Simulation summary

formula & symmetry & method & result \\
\hline
MnThTe3 & Cmcm, orthorhombic & HSE06 hybrid DFT & calculated energy gap 0.68 eV \\
KLaSiS4 & P2_1/m, monoclinic & r2SCAN+rVV10 shifted to the HSE06 gap & n(0) 2.18; optical dielectric constant 4.73; RI at 589 nm 2.26; long-wavelength Δn 0.071; birefringence at a wavelength of 589 nm 0.087; Abbe value 19 \\
GdTc2P2 & I4/mmm, tetragonal & r2SCAN meta-GGA & average interband contribution to Im(ε) in the 800–2500 nm range 23 \\
B2 TiPt & - & r2SCAN meta-GGA & average atomic basin volume of titanium from Bader analysis 9.5 Å³; average atomic basin volume of platinum from Bader analysis 22.1 Å³ \\
YRhGe & Pnma, orthorhombic & r2SCAN meta-GGA & 450 nm reflectance 43 %; 550 nm reflectance 47 %; 633 nm reflectance 43 %; 650 nm reflectance 42 % \\
ordered Mg0.8Zn0.2Pt & P4/mmm, tetragonal & r2SCAN meta-GGA & average interband contribution to Im(ε) in the 800–2500 nm range 20 \\
VIr2Pd & Amm2, orthorhombic & r2SCAN meta-GGA & net spin magnetisation including spin-orbit coupling 0.05 μB per formula unit \\
Sc3AsSe2 & C2/m, monoclinic & r2SCAN meta-GGA & unscreened intraband plasma energy 4.13 eV; lowest principal unscreened plasma frequency 3.81 eV; lowest plasmon frequency 18.41 eV; opaque-surface solar absorptance α_sol 53 %; VLT (10 nm film) 70 %; hyperbolic bandwidth 0.00 eV \\